{"compound": "amorphous indium gallium zinc oxide with an atomic ratio of In:Ga:Zn = 2:1:3", "system": "random atom, defect-free", "method": "HSE06 ΔSCF on r2SCAN geometries", "remark": "not checked against measurements; a learned potential made the glass", "ΔEB(Ga 2p) relative to the Ga average in the defect-free film (mean of 14 sites) [eV]": 0.02, "Ga 2p core-level binding energy shift relative to the Ga average in the defect-free film (minimum over 14 sites) [eV]": -0.32, "Eb(Ga 2p, highest of 14 sites) − Eb(Ga 2p, defect-free film mean) [eV]": 0.35, "1σ spread of the Ga 2p core-level binding-energy shift over 14 sites [eV]": 0.21, "Ga 2p ⟨ΔEb⟩ over the 9 sites with bonds to 4 O (zero at the mean Ga binding energy of the film without defects) [eV]": 0.09, "Ga 2p ⟨ΔEb⟩ over the 5 sites with bonds to 5 O (zero at the mean Ga binding energy of the film without defects) [eV]": -0.10}